First-principles data

## rhombohedral Sc2NiO (space group #160)
RPA@PBEsol results
remark: doubtful: it includes the strain energy of another functional's geometry
enthalpy of formation: -1.56 eV per atom

## cubic TiScBa2O6 (space group #225)
TM results
enthalpy of formation: -3.14 eV per atom

## tetragonal CoIrTiGe (space group #119)
AM05 results
remark: doubtful: it includes the strain energy of another functional's geometry
enthalpy of formation: -0.61 eV per atom

## tetragonal InRuZr2 (space group #123)
AM05 results
enthalpy of formation: -0.44 eV per atom

## Sn3SiGe (space group R3m)
r2SCAN+D3(BJ)-ATM results
enthalpy of formation: 0.10 eV per atom

## tetragonal ZnPd2Ta3 (space group #99)
hybrid DFT (HSE06) results
remark: doubtful: it includes the strain energy of another functional's geometry
enthalpy of formation: -0.30 eV per atom

## tetragonal SnTiO4 (space group #119)
mBEEF results
enthalpy of formation: -2.55 eV per atom

## tetragonal MoNbTiGe (space group #99)
hybrid DFT (HSE06) results
enthalpy of formation: -0.39 eV per atom

## orthorhombic BiCuS2 (space group #62)
PET-MAD-S 1.6 (machine-learned potential) results
enthalpy of formation: -0.39 eV per atom
experiment: formation enthalpy = -138.2 kJ/mol (298 K, EMF)

## trigonal Be3HgSe3Te (space group #156)
PET-OMat-S (machine-learned potential) results
enthalpy of formation: -0.48 eV per atom

## rhombohedral NbTaCN (space group #160)
PET-OMAD-S (machine-learned potential) results
enthalpy of formation: -0.98 eV per atom

## rhombohedral ZrLa2SrO6 (space group #146)
mBEEF results
enthalpy of formation: -3.64 eV per atom

## cubic AuCa2As (space group #225)
DFT-PBEsol results
enthalpy of formation: -0.97 eV per atom

## BaSrCaFeSe6 (space group F-43m)
mBEEF results
enthalpy of formation: -1.07 eV per atom

## rhombohedral Cd5S2Se2Te (space group #160)
DFT (r2SCAN) results
enthalpy of formation: -0.72 eV per atom

## hexagonal SnNbS2Se2 (space group #187)
HSE06+D3(BJ) results
enthalpy of formation: -0.62 eV per atom